Calculated properties

[r²SCAN] NbAl3 in I4/mmm, D0₂₂ type, tensile loading along [100] superimposed on 4 GPa hydrostatic pressure held fixed, remaining stresses relaxed, stress and strain referred to the pressurized reference state: separation of the niobium–aluminum neighbours most extended by the load at 12.5% applied tensile strain = 3.020 angstrom